r2SCAN predicts that MoMnN2 (space group Pbcm, orthorhombic) has a density of 7.39 g/cm³, an energy above competing phases of 11 meV/atom and a cohesive energy of 5.24 eV/atom. r2SCAN predicts that interstitial H in WNiB (space group C2/m) has a binding energy of one added H atom of -0.56 eV, a volume that one added H atom takes up of 2.9 Å³ and a change of the cell's net moment with one H atom added of 0.00 μB. r2SCAN gives Ni2AcAs2 (space group P4/nmm, tetragonal) a bulk modulus of 114 GPa. r2SCAN predicts that NaSbO2 (space group C2/c) has a volume of 16.7 Å³ per atom.